Calculated properties

| Crystal | Symmetry | Case | Functional | Remark | Result |
|---|---|---|---|---|---|
| tetragonal LaCoGa6 | #123 | substitutional In on the Ga site (In_Ga) (next to 2 Co and 3 Ga), 1 in every 24 substituted | r²SCAN | - | lattice constant a 4.239 Å; lattice constant c 8.079 Å; mean distance from the doped site to its 5 nearest neighbours 2.643 Å; change in volume per atom 1.390 % |
| Mn4GeS8 | - | (001) thin film, about 14 Å thick, orientation given in the ordered crystal's axes, with tellurium in place of the outermost sulfur | optB88-vdW | doubtful | density of states within about 0.2 eV of the Fermi level 0.515 states/eV per atom; spin polarisation near the Fermi level 19.96 %; largest spin moment on one atom 1.583 μB |